HSE06 run on C28H32Br2CuN8O2 [P-1] finished: calculated smallest valence-to-conduction band separation at the same k-point = 3.98 eV
r2SCAN run on Mn2Co4GaGe [R-3m] finished: mean Mn Bader volume = 10.1 Å³, mean Co Bader volume = 11.7 Å³, mean Ga Bader volume = 11.6 Å³, mean Ge Bader volume = 13.1 Å³
r2SCAN run on BiZrGe2O8 [I-4m2] finished: mean Bader charge on bismuth atoms = 2.36 e, mean Bader charge on zirconium atoms = 2.76 e, mean Bader charge on germanium atoms = 2.45 e, mean Bader charge on oxygen atoms = -1.25 e
r2SCAN run on La2YNi2 [Cmmm] finished: orbital-resolved DOS at E_F for La 5d (eV⁻¹ per La atom) = 0.67, orbital-resolved DOS at E_F for La 4f (eV⁻¹ per La atom) = 0.073, orbital-resolved DOS at E_F for Y 4d (eV⁻¹ per Y atom) = 0.71, orbital-resolved DOS at E_F for Ni 3d (eV⁻¹ per Ni atom) = 0.23